Task: estimate the one-shot HSE06 on r2SCAN+rVV10 orbitals and geometries result for a freestanding (110)-oriented monoclinic Hf₀.₅Zr₀.₅O₂ (P21/c) thin film with a thickness of 12 cation layers (Hf and Zr ordered on alternating planes, unpassivated) (remark: not checked against measurements; the k-mesh can miss a band edge).
Answer: electron affinity χ referenced to the bulk CBM on the side with the higher vacuum level 1.45 eV and electron affinity from the bulk CBM at the surface with the lower vacuum level 1.34 eV

Q: What does r2SCAN+rVV10 give for a free-standing (010) slab of polar orthorhombic (Pca21) HfO₂ with 6 cation layers (polar axis along c, 1 HCl adsorbed on each surface per 26 Å² cell) (remark: not checked against measurements; sensitive to the arrangement of H; the k-mesh can miss a band edge)?
A: The mean electron affinity χ of the two faces, referenced to the bulk conduction band minimum is 3.52 eV.

Q: What does one-shot HSE06 on r2SCAN+rVV10 orbitals and geometries give for free-standing TiO₂ in the rutile structure (P42/mnm, (100) slab, thickness = 6 cation layers) (2×2 supercell, 3 × (NH substituted for O) per 54 Å² cell on each surface) (remark: not checked against measurements; sensitive to the arrangement of H; one-shot gaps come out too wide in this compound; the k-mesh can miss a band edge)?
A: The EA (higher-vacuum-level surface) is 3.06 eV, the electron affinity of the surface with the lower vacuum level is 3.03 eV and the calculated E_gap (counting any surface states) is 3.6 eV.

Task: estimate the one-shot HSE06 on r2SCAN+rVV10 orbitals and geometries result for a free-standing (112) film of 8 cation layers cut from tetragonal (P42/nmc) ZrO2 (indexed on a 3.6 × 3.6 × 5.2 Å cell, with 5 H2O taken up on each face per 37 Å² cell) (remark: not checked against measurements; it may have no barrier to the lower form; some molecules are loosely bound and turn easily; sensitive to the arrangement of H; only metastable; the k-mesh can miss a band edge).
Answer: mean electron affinity χ of the two faces, referenced to the bulk conduction band minimum 0.94 eV